| Compound | Space group | Case | Method | Remark | Electron effective mass m* [m0] | measured |
|---|---|---|---|---|---|---|
| BaLi4Sb2 | R-3m | - | SCAN+rVV10 | - | 0.40 | - |
| monoclinic Ba₂SnTe₃ | C2/c | ε_biax = +1.5% in the (001) plane | AM05 | - | 0.33 | - |
| orthorhombic H₅NCl₂ | Imm2 | [010], [001] shear strain component = +5.4% | HSE06+D3 | - | 0.46 | - |
| monoclinic C₁₀H₂₂Cl₄Se₂Sn | C2/c | - | HSE06+D3 | - | 7.41 | - |
| LaTlTe2 | R-3m | - | DFT-LDA | - | 0.62 | - |
| Sr3AsClBr2 | P4/mmm | +1% biaxial strain in the (001) plane, other dimensions held | r2SCAN meta-GGA | - | 0.41 | - |
| Cd3SnTe3S | Cm | - | DFT (PBEsol) | - | 0.28 | - |
| monoclinic C₅H₅ClIAs | P2₁/m | at 1 GPa | r2SCAN meta-GGA | doubtful | 1.54 | - |
| cubic Cs₂CuIrCl₆ | Fm-3m | - | r2SCAN meta-GGA | - | 0.40 | - |
| HgMg4Se2Te3 | R3m | +0.8% uniaxial strain along [11-20] | AM05 | - | 0.13 | - |
| layered LiNbO₂ | - | -3.6% [11-20] uniaxial strain, lateral dimensions fixed | TASK | - | 1.24 | - |
| tetragonal Ca₂TiO₄ | P4₁22 | +1% [001] uniaxial strain | r2SCAN meta-GGA | - | 1.45 | - |
| cubic SrO | Pm-3m | at 5 GPa | DFT-LDA | - | 0.46 | SrO (Fm-3m) at ambient pressure: electron mass 0.77 m_e (polaron, Hall mobility) |
| perovskite SrSnO₃ | Pnma | - | HSE06 hybrid DFT | - | 0.34 | - |
| cubic Na₃AsS₄ | I-43m | - | r²SCAN+D3(BJ)-ATM | - | 0.58 | - |
| Zn5In2S8 | I-4m2 | -1.6% uniaxial strain along [110] | r2SCAN meta-GGA | - | 0.20 | - |
| monoclinic Pb₃SnTe₄ | C2/m | - | r2SCAN meta-GGA | doubtful | 0.15 | - |
| hexagonal MgCdZnSe₃ | P6₃mc | at 6 GPa | r2SCAN meta-GGA | - | 0.15 | - |
| monoclinic ordered Al₁.₅Ga₀.₅Se₃ | Cm | (001) in-plane biaxial strain of +3%, no out-of-plane cell relaxation | HSE06 hybrid DFT | - | 0.28 | - |
| SrCaLa4O8 | Amm2 | - | DFT (PBEsol) | - | 0.93 | - |
| rhombohedral SrCaNI | R3m | - | DFT (PBEsol) | - | 0.50 | - |
| B3 MgTe | - | at 1.5 GPa | DFT (PBEsol) | - | 0.17 | - |
| cubic La₂Zr₂O₇ | Fd-3m | ε_biax = -1.2% in the (111) plane | r2SCAN meta-GGA | - | 1.08 | - |
| monoclinic Sr₂LuBiO₆ | C2/m | (010) in-plane biaxial strain of +1.6%, no out-of-plane cell relaxation | DFT (PBEsol) | doubtful | 0.40 | - |
| orthorhombic Ti₂SiGeO₈ | Pmma | - | DFT (PBEsol) | - | 0.72 | - |
| tetragonal CsNaOsO₄ | I-4 | +2% [001] uniaxial strain, lateral dimensions fixed | DFT (PBEsol) | - | 3.86 | - |
| rhombohedral BaBi₂Sc₂O₇ | R32 | - | r2SCAN meta-GGA | - | 1.48 | - |
| hexagonal BaNiO₃ | P6₃mc | ε_biax = +1% in the (10-10) plane | r2SCAN meta-GGA | doubtful | 1.52 | - |
| cubic TiRuAl₂ | F-43m | (111) in-plane biaxial strain of +2.25%, no out-of-plane cell relaxation | r2SCAN meta-GGA | - | 0.39 | - |
| tetragonal Na₂HCl | P4/mmm | - | DFT (PBEsol) | - | 0.43 | - |
| orthorhombic Hf₂TiSiO₈ | Cmm2 | ε_biax = -2% in the (001) plane | DFT-LDA | - | 1.48 | - |
| rhombohedral CH₆BF₄N₃ | R3m | at 1 GPa | mTASK | - | 3.08 | - |